DFT results

Crystal; Theory; Distance to the nearest Rh atom (at its lowest site) [Å]; Height above the clean surface's outermost atom (at its lowest site) [Å]; Bader charge (at its lowest site) [e]; Magnitude of its Hirshfeld spin moment (at its lowest site) [μB]
Ni/Rh(110) (single adatom); PBEsol; 2.38; 1.09; 0.10; 0.00